First-principles data

Calculations on a strontium dopant on a potassium site (Sr_K) in potassium trifluorostannate(II) (P2₁/m) (1 out of 6) with AK13 yield a theoretical maximum gap around the Fermi energy of 1.756 eV and a theoretical gap between the highest occupied and lowest unoccupied levels of 0.000 eV.
Calculations on an arsenic dopant on a selenium site (As_Se) (next to 1 Be) in MgBeSe₂ (Cm) (1 out of 24) with PBEsol0 (remark: doubtful) yield a theoretical maximum gap around the Fermi energy of 1.964 eV.